| formula | system | functional | remark | result |
|---|---|---|---|---|
| dehydrated amorphous SiO₂ with 1.4 free OH groups per nm² and strained, exposed Si atoms | reaction BCl3 → BCl2* + Cl* (opening one of the surface's Si-O bonds), at a gas pressure of 10 Pa, in a 1.45 nm² simulation cell | transition-state theory on optB88-vdW//r²SCAN+rVV10 | r2SCAN+rVV10 missed its lab check on sticking probabilities; one patch of a glass that a learned potential made; the product can fall back, so it assumes a further step that takes 1 s; the slab has a lower form | log10 of net reaction events per site per second at 150 °C, disregarding competing reactions 3.8; log10 of net reaction events per site per second at 250 °C, disregarding competing reactions 3.2; log10 of net reaction events per site per second at 350 °C, disregarding competing reactions 1.5; log10 of net reaction events per site per second at 450 °C, disregarding competing reactions -0.4 |
| clean Ru(0001) | reaction [C5H14NSi]* + Ru(acac)2(CO)2 → acac* + [C5H14NSi]Ru(acac)(CO)2* (Ru(acac)2(CO)2 = bis(acetylacetonato)dicarbonylruthenium) at a full inhibitor layer of (dimethylamino)trimethylsilane (bound by SiMe3(NMe2) → SiC5H14N* + ½ H2; 1.9 per nm²), at a gas pressure of 10 Pa, in a 1.57 nm² simulation cell | transition-state theory on optB88-vdW//r²SCAN+rVV10 | not checked against measurements; from a constrained structure, not a true saddle; the final products' energy is unknown; with estimated vibrations | log10 of net reaction events per site per second at 150 °C, disregarding competing reactions -40.4; log10 of net reaction events per site per second at 250 °C, disregarding competing reactions -33.3; log10 of net reaction events per site per second at 350 °C, disregarding competing reactions -28.5 |